Computed values

With r2SCAN, we obtain for orthorhombic Ag2 Er3 Ga9 (space group Immm, no. 71) a formation energy of -0.47 eV/atom.